monoclinic HfO2, N_i defect, net spin moment: 0 μB for charge +1, 1 μB for charge 0, metastable defect configuration for charge 0 by HISS + one-dimensional multiphonon theory with HSE06 coupling (remark: depends on the cell's size; the carrier changes its orbital on the way; from an extrapolated curve; near or past the s-wave limit, so it only shows fast capture; such values missed their lab check badly, and real capture can be far faster) → direct MPE electron capture cross section at 300 K (initial charge +1) 3.2e-14 cm²